According to r2SCAN, intergranular diffusion of Ti along the Σ9 (221)[1-10] symmetric tilt boundary in fcc Al (remark: this method missed its lab check) has a vacancy-mediated migration barrier of substitutional Ti on Al sites along [1-10], as an Ti–vacancy pair of 1.29 eV, a vacancy-mediated migration barrier of substitutional Ti on Al sites along [11-4], as an Ti–vacancy pair of 1.29 eV, a diffusion barrier of the Ti interstitial or interstitialcy along [1-10] of 0.80 eV and a diffusion barrier of the Ti interstitial or interstitialcy along [11-4] of 1.14 eV.